Relaxed structures from a DFT study of H2O adsorbed on Rh(100)

They can include metastable forms and reference structures, such as a clean host or a free molecule. Learned potentials proposed many of the starting structures, and made any amorphous part.

A slab (H2ORh80), relaxed in rev-vdW-DF2 with the first 48 atoms held:
83
Lattice="10.7803 0 0 0 10.7803 0 0 0 22.5" pbc="T T F"
Rh 0 0 6
Rh 2.695 0 6
Rh 5.39 0 6
Rh 8.085 0 6
Rh 0 2.695 6
Rh 2.695 2.695 6
Rh 5.39 2.695 6
Rh 8.085 2.695 6
Rh 0 5.39 6
Rh 2.695 5.39 6
Rh 5.39 5.39 6
Rh 8.085 5.39 6
Rh 0 8.085 6
Rh 2.695 8.085 6
Rh 5.39 8.085 6
Rh 8.085 8.085 6
Rh 1.347 1.347 7.906
Rh 4.043 1.347 7.906
Rh 6.738 1.347 7.906
Rh 9.433 1.347 7.906
Rh 1.347 4.043 7.906
Rh 4.043 4.043 7.906
Rh 6.738 4.043 7.906
Rh 9.433 4.043 7.906
Rh 1.347 6.738 7.906
Rh 4.043 6.738 7.906
Rh 6.738 6.738 7.906
Rh 9.433 6.738 7.906
Rh 1.347 9.433 7.906
Rh 4.043 9.433 7.906
Rh 6.738 9.433 7.906
Rh 9.433 9.433 7.906
Rh 0 0 9.811
Rh 2.695 0 9.811
Rh 5.39 0 9.811
Rh 8.085 0 9.811
Rh 0 2.695 9.811
Rh 2.695 2.695 9.811
Rh 5.39 2.695 9.811
Rh 8.085 2.695 9.811
Rh 0 5.39 9.811
Rh 2.695 5.39 9.811
Rh 5.39 5.39 9.811
Rh 8.085 5.39 9.811
Rh 0 8.085 9.811
Rh 2.695 8.085 9.811
Rh 5.39 8.085 9.811
Rh 8.085 8.085 9.811
Rh 1.345 1.346 11.732
Rh 4.042 1.344 11.729
Rh 6.741 1.351 11.741
Rh 9.425 1.355 11.745
Rh 1.345 4.044 11.732
Rh 4.042 4.046 11.729
Rh 6.741 4.039 11.741
Rh 9.424 4.034 11.746
Rh 1.349 6.738 11.733
Rh 4.041 6.74 11.733
Rh 6.736 6.737 11.732
Rh 9.435 6.736 11.73
Rh 1.349 9.432 11.733
Rh 4.041 9.43 11.733
Rh 6.736 9.433 11.732
Rh 9.436 9.434 11.73
Rh 5.372 2.695 13.542
Rh 8.084 5.402 13.55
Rh 8.084 10.768 13.549
Rh 2.697 0.001 13.557
Rh 5.393 0.003 13.557
Rh 0.016 2.695 13.555
Rh 2.695 2.695 13.551
Rh 8.103 2.696 13.633
Rh 0 5.392 13.557
Rh 2.696 5.389 13.557
Rh 5.392 5.387 13.558
Rh -0.001 8.085 13.556
Rh 2.694 8.085 13.558
Rh 5.39 8.085 13.558
Rh 8.086 8.085 13.551
Rh 0 10.778 13.557
O 7.786 2.675 15.896
H 7.227 1.881 16.026
H 7.188 3.437 16.041

A slab (H2ORh80), relaxed in rev-vdW-DF2 with the first 48 atoms held:
83
Lattice="10.7803 0 0 0 10.7803 0 0 0 22.5" pbc="T T F"
Rh 0 0 6
Rh 2.695 0 6
Rh 5.39 0 6
Rh 8.085 0 6
Rh 0 2.695 6
Rh 2.695 2.695 6
Rh 5.39 2.695 6
Rh 8.085 2.695 6
Rh 0 5.39 6
Rh 2.695 5.39 6
Rh 5.39 5.39 6
Rh 8.085 5.39 6
Rh 0 8.085 6
Rh 2.695 8.085 6
Rh 5.39 8.085 6
Rh 8.085 8.085 6
Rh 1.347 1.347 7.906
Rh 4.043 1.347 7.906
Rh 6.738 1.347 7.906
Rh 9.433 1.347 7.906
Rh 1.347 4.043 7.906
Rh 4.043 4.043 7.906
Rh 6.738 4.043 7.906
Rh 9.433 4.043 7.906
Rh 1.347 6.738 7.906
Rh 4.043 6.738 7.906
Rh 6.738 6.738 7.906
Rh 9.433 6.738 7.906
Rh 1.347 9.433 7.906
Rh 4.043 9.433 7.906
Rh 6.738 9.433 7.906
Rh 9.433 9.433 7.906
Rh 0 0 9.811
Rh 2.695 0 9.811
Rh 5.39 0 9.811
Rh 8.085 0 9.811
Rh 0 2.695 9.811
Rh 2.695 2.695 9.811
Rh 5.39 2.695 9.811
Rh 8.085 2.695 9.811
Rh 0 5.39 9.811
Rh 2.695 5.39 9.811
Rh 5.39 5.39 9.811
Rh 8.085 5.39 9.811
Rh 0 8.085 9.811
Rh 2.695 8.085 9.811
Rh 5.39 8.085 9.811
Rh 8.085 8.085 9.811
Rh 1.351 1.347 11.729
Rh 4.045 1.346 11.733
Rh 6.735 1.346 11.733
Rh 9.429 1.347 11.729
Rh 1.345 4.046 11.741
Rh 4.042 4.041 11.732
Rh 6.738 4.041 11.732
Rh 9.436 4.046 11.741
Rh 1.339 6.729 11.746
Rh 4.04 6.74 11.731
Rh 6.739 6.741 11.73
Rh 9.44 6.73 11.744
Rh 1.349 9.43 11.732
Rh 4.043 9.434 11.733
Rh 6.737 9.434 11.733
Rh 9.431 9.43 11.732
Rh 0.001 2.678 13.541
Rh 2.708 5.389 13.55
Rh 8.073 5.389 13.548
Rh 0 0 13.551
Rh 2.694 0.001 13.557
Rh 5.39 -0.001 13.557
Rh 8.086 0.002 13.557
Rh 2.692 2.697 13.557
Rh 5.39 2.695 13.558
Rh 8.088 2.698 13.557
Rh 0.001 5.409 13.632
Rh 5.391 5.391 13.551
Rh 0 8.101 13.555
Rh 2.697 8.086 13.557
Rh 5.39 8.084 13.556
Rh 8.083 8.085 13.557
O 10.754 5.092 15.895
H 0.695 4.444 16.034
H 9.926 4.588 16.031

A slab (H2ORh80), relaxed in rev-vdW-DF2 with the first 48 atoms held:
83
Lattice="10.7803 0 0 0 10.7803 0 0 0 22.5" pbc="T T F"
Rh 0 0 6
Rh 2.695 0 6
Rh 5.39 0 6
Rh 8.085 0 6
Rh 0 2.695 6
Rh 2.695 2.695 6
Rh 5.39 2.695 6
Rh 8.085 2.695 6
Rh 0 5.39 6
Rh 2.695 5.39 6
Rh 5.39 5.39 6
Rh 8.085 5.39 6
Rh 0 8.085 6
Rh 2.695 8.085 6
Rh 5.39 8.085 6
Rh 8.085 8.085 6
Rh 1.347 1.347 7.906
Rh 4.043 1.347 7.906
Rh 6.738 1.347 7.906
Rh 9.433 1.347 7.906
Rh 1.347 4.043 7.906
Rh 4.043 4.043 7.906
Rh 6.738 4.043 7.906
Rh 9.433 4.043 7.906
Rh 1.347 6.738 7.906
Rh 4.043 6.738 7.906
Rh 6.738 6.738 7.906
Rh 9.433 6.738 7.906
Rh 1.347 9.433 7.906
Rh 4.043 9.433 7.906
Rh 6.738 9.433 7.906
Rh 9.433 9.433 7.906
Rh 0 0 9.811
Rh 2.695 0 9.811
Rh 5.39 0 9.811
Rh 8.085 0 9.811
Rh 0 2.695 9.811
Rh 2.695 2.695 9.811
Rh 5.39 2.695 9.811
Rh 8.085 2.695 9.811
Rh 0 5.39 9.811
Rh 2.695 5.39 9.811
Rh 5.39 5.39 9.811
Rh 8.085 5.39 9.811
Rh 0 8.085 9.811
Rh 2.695 8.085 9.811
Rh 5.39 8.085 9.811
Rh 8.085 8.085 9.811
Rh 1.356 1.339 11.746
Rh 4.035 1.34 11.744
Rh 6.737 1.351 11.73
Rh 9.435 1.35 11.731
Rh 1.346 4.04 11.732
Rh 4.044 4.04 11.732
Rh 6.738 4.044 11.733
Rh 9.432 4.044 11.733
Rh 1.344 6.737 11.729
Rh 4.046 6.737 11.729
Rh 6.74 6.736 11.733
Rh 9.43 6.736 11.733
Rh 1.351 9.436 11.741
Rh 4.039 9.436 11.741
Rh 6.737 9.431 11.732
Rh 9.434 9.431 11.733
Rh 2.695 8.068 13.541
Rh 5.403 10.779 13.548
Rh 2.694 0.018 13.633
Rh 8.085 0.001 13.551
Rh 2.695 2.711 13.555
Rh 5.392 2.695 13.557
Rh 8.085 2.694 13.556
Rh 10.779 2.696 13.557
Rh 0.001 5.392 13.557
Rh 2.695 5.391 13.551
Rh 5.39 5.392 13.557
Rh 8.085 5.389 13.557
Rh 0.003 8.087 13.558
Rh 5.387 8.088 13.557
Rh 8.085 8.085 13.558
Rh 10.768 10.779 13.55
O 2.724 10.48 15.895
H 2.001 9.834 16.033
H 3.55 9.973 16.03

A slab (H2ORh80), relaxed in rev-vdW-DF2 with the first 48 atoms held:
83
Lattice="10.7803 0 0 0 10.7803 0 0 0 22.5" pbc="T T F"
Rh 0 0 6
Rh 2.695 0 6
Rh 5.39 0 6
Rh 8.085 0 6
Rh 0 2.695 6
Rh 2.695 2.695 6
Rh 5.39 2.695 6
Rh 8.085 2.695 6
Rh 0 5.39 6
Rh 2.695 5.39 6
Rh 5.39 5.39 6
Rh 8.085 5.39 6
Rh 0 8.085 6
Rh 2.695 8.085 6
Rh 5.39 8.085 6
Rh 8.085 8.085 6
Rh 1.347 1.347 7.906
Rh 4.043 1.347 7.906
Rh 6.738 1.347 7.906
Rh 9.433 1.347 7.906
Rh 1.347 4.043 7.906
Rh 4.043 4.043 7.906
Rh 6.738 4.043 7.906
Rh 9.433 4.043 7.906
Rh 1.347 6.738 7.906
Rh 4.043 6.738 7.906
Rh 6.738 6.738 7.906
Rh 9.433 6.738 7.906
Rh 1.347 9.433 7.906
Rh 4.043 9.433 7.906
Rh 6.738 9.433 7.906
Rh 9.433 9.433 7.906
Rh 0 0 9.811
Rh 2.695 0 9.811
Rh 5.39 0 9.811
Rh 8.085 0 9.811
Rh 0 2.695 9.811
Rh 2.695 2.695 9.811
Rh 5.39 2.695 9.811
Rh 8.085 2.695 9.811
Rh 0 5.39 9.811
Rh 2.695 5.39 9.811
Rh 5.39 5.39 9.811
Rh 8.085 5.39 9.811
Rh 0 8.085 9.811
Rh 2.695 8.085 9.811
Rh 5.39 8.085 9.811
Rh 8.085 8.085 9.811
Rh 1.349 1.345 11.732
Rh 4.043 1.349 11.733
Rh 6.737 1.349 11.733
Rh 9.432 1.345 11.732
Rh 1.351 4.042 11.729
Rh 4.045 4.041 11.733
Rh 6.735 4.041 11.733
Rh 9.43 4.042 11.729
Rh 1.344 6.741 11.741
Rh 4.042 6.736 11.732
Rh 6.738 6.736 11.733
Rh 9.436 6.741 11.741
Rh 1.34 9.425 11.744
Rh 4.042 9.436 11.73
Rh 6.74 9.435 11.731
Rh 9.441 9.424 11.746
Rh -0.001 5.373 13.541
Rh 2.707 8.084 13.548
Rh 0 0.016 13.555
Rh 2.697 0 13.557
Rh 5.39 -0.001 13.556
Rh 8.084 0.001 13.557
Rh 0 2.696 13.551
Rh 2.694 2.697 13.557
Rh 5.39 2.694 13.557
Rh 8.086 2.696 13.557
Rh 2.692 5.393 13.557
Rh 5.39 5.39 13.558
Rh 8.088 5.392 13.558
Rh -0.001 8.103 13.633
Rh 5.39 8.086 13.551
Rh 8.072 8.084 13.55
O 0.024 7.791 15.896
H 10.103 7.121 16.031
H 0.866 7.312 16.037

A slab (H2ORh80), relaxed in rev-vdW-DF2 with the first 48 atoms held:
83
Lattice="10.7803 0 0 0 10.7803 0 0 0 22.5" pbc="T T F"
Rh 0 0 6
Rh 2.695 0 6
Rh 5.39 0 6
Rh 8.085 0 6
Rh 0 2.695 6
Rh 2.695 2.695 6
Rh 5.39 2.695 6
Rh 8.085 2.695 6
Rh 0 5.39 6
Rh 2.695 5.39 6
Rh 5.39 5.39 6
Rh 8.085 5.39 6
Rh 0 8.085 6
Rh 2.695 8.085 6
Rh 5.39 8.085 6
Rh 8.085 8.085 6
Rh 1.347 1.347 7.906
Rh 4.043 1.347 7.906
Rh 6.738 1.347 7.906
Rh 9.433 1.347 7.906
Rh 1.347 4.043 7.906
Rh 4.043 4.043 7.906
Rh 6.738 4.043 7.906
Rh 9.433 4.043 7.906
Rh 1.347 6.738 7.906
Rh 4.043 6.738 7.906
Rh 6.738 6.738 7.906
Rh 9.433 6.738 7.906
Rh 1.347 9.433 7.906
Rh 4.043 9.433 7.906
Rh 6.738 9.433 7.906
Rh 9.433 9.433 7.906
Rh 0 0 9.811
Rh 2.695 0 9.811
Rh 5.39 0 9.811
Rh 8.085 0 9.811
Rh 0 2.695 9.811
Rh 2.695 2.695 9.811
Rh 5.39 2.695 9.811
Rh 8.085 2.695 9.811
Rh 0 5.39 9.811
Rh 2.695 5.39 9.811
Rh 5.39 5.39 9.811
Rh 8.085 5.39 9.811
Rh 0 8.085 9.811
Rh 2.695 8.085 9.811
Rh 5.39 8.085 9.811
Rh 8.085 8.085 9.811
Rh 6.738 1.346 11.733
Rh 9.432 1.346 11.733
Rh 1.346 1.35 11.732
Rh 4.044 1.35 11.732
Rh 6.736 4.04 11.73
Rh 9.434 4.04 11.73
Rh 1.355 4.051 11.745
Rh 4.035 4.051 11.745
Rh 1.351 6.734 11.741
Rh 4.039 6.734 11.741
Rh 6.737 6.739 11.732
Rh 9.433 6.739 11.732
Rh 1.344 9.433 11.729
Rh 4.046 9.433 11.729
Rh 6.74 9.434 11.733
Rh 9.43 9.434 11.733
Rh 5.402 5.391 13.549
Rh 10.768 5.391 13.549
Rh 2.695 8.102 13.542
Rh 2.695 0 13.551
Rh 8.085 0.001 13.557
Rh 2.695 2.679 13.555
Rh 5.392 2.695 13.557
Rh 8.085 2.696 13.556
Rh 10.778 2.695 13.557
Rh 2.695 5.372 13.632
Rh 8.085 5.389 13.551
Rh 0.003 8.083 13.558
Rh 5.387 8.083 13.558
Rh 8.085 8.085 13.558
Rh 0 10.779 13.557
Rh 5.389 10.779 13.557
O 2.699 5.683 15.895
H 1.91 6.243 16.04
H 3.465 6.278 16.029
